DFT results

Crystal & System & Functional & Remark & Result \\
\hline
Ru(10-15) surface reaction cyclo[C(CCH)CCHCHCHCH](ad) → cyclo[CCCHCHCHCH](ad) + CHC(ad) & - & rev-vdW-DF2 & this method missed its lab check & intrinsic activation energy of the surface step, from the adsorbed reactant 1.30 eV \\
reaction H2* → 2 H* on Al-terminated RuAl(100) precovered with 1.9 tmm per nm² & 1.07 nm² cell, tmm: trimethylenemethane & optB88-vdW//rev-vdW-DF2 & the same calculation in rev-vdW-DF2 missed its lab check on clean surfaces' barriers & intrinsic activation energy of the surface step, from the adsorbed reactant 0.85 eV; reverse reaction barrier with respect to separately adsorbed products 1.25 eV; ETS − E(gas-phase reactant) 0.76 eV; ΔΔE_TS (covered − clean, each vs. gas phase) -0.10 eV \\
the reaction Mo((CH3)3CN)2(N(CH3)2)2* → Mo((CH3)3CN)2(CH3NCH2)(N(CH3)2)* + H* on Mo(110) & - & RPBE//rev-vdW-DF2 & - & intrinsic activation energy of the surface step, from the adsorbed reactant 0.48 eV; ETS − E(gas-phase reactant) 0.05 eV \\
reaction CH3C* → CH3* + C* on the Si-terminated tetragonal WSi2(112) surface & - & RPBE//rev-vdW-DF2 & - & intrinsic activation energy of the surface step, from the adsorbed reactant 2.28 eV \\
cleavage of adsorbed HCHO into adsorbed HCO and one H adatom on the Si-terminated (021) face of TiSi2 in the C49 structure (lattice constants ordered a < c < b) & - & optB88-vdW//rev-vdW-DF2 & the same calculation in rev-vdW-DF2 missed its lab check; the surface itself rearranges & intrinsic activation energy of the surface step, from the adsorbed reactant 1.18 eV \\
SiCl* dissociation to Cl* and Si* on the Rh(111) surface & - & r2SCAN+rVV10//rev-vdW-DF2 & the same calculation in rev-vdW-DF2 missed its lab check; the slab's lower magnetic state isn't used & intrinsic activation energy of the surface step, from the adsorbed reactant 0.81 eV \\
SiIN(C(CH3)(NCH(CH3)2))(CH(CH3)2)* → iPr-amd* + SiI* on the Ni-terminated δ-Ni2Si(100) surface (axes b < a < c) & iPr-amd: N,N'-diisopropylacetamidinate & optB88-vdW//rev-vdW-DF2 & the same calculation in rev-vdW-DF2 missed its lab check; the surface itself rearranges; the barrier may be too low, as DFT didn't follow the whole path & intrinsic activation energy of the surface step, from the adsorbed reactant 0.80 eV \\
dissociation of adsorbed HF into adsorbed F and H on Ni/Si-terminated NiSi(111) & - & RPBE//rev-vdW-DF2 & - & intrinsic activation energy of the surface step, from the adsorbed reactant 0.35 eV; ETS − E(gas-phase reactant) 0.30 eV \\
bond-breaking step that turns adsorbed CH3CH(CH2)CH3 into adsorbed CH3C(CH2)CH3 plus hydrogen adatom on Al/Ir-terminated IrAl(110) & - & RPBE//rev-vdW-DF2 & - & intrinsic activation energy of the surface step, from the adsorbed reactant 0.65 eV \\
the reaction CHCHCHCHCH* → CHCHCH* + C2H2* on Si-terminated MnP-type RhSi(011) (axes b < a < c) & - & rev-vdW-DF2 & this method missed its lab check & intrinsic activation energy of the surface step, from the adsorbed reactant 1.25 eV \\
*Al(N(CH3)2)3I → *Al(N(CH3)2)3 + *I on Al3Sc(111) (Al/Sc termination) & - & r2SCAN+rVV10//rev-vdW-DF2 & the same calculation in rev-vdW-DF2 missed its lab check & intrinsic activation energy of the surface step, from the adsorbed reactant 0.38 eV \\
the reaction CF2C(O)CC(CF)O* → CF2C(O)CCO* + CF* on Cu(111) & - & RPBE//rev-vdW-DF2 & - & intrinsic activation energy of the surface step, from the adsorbed reactant 1.17 eV \\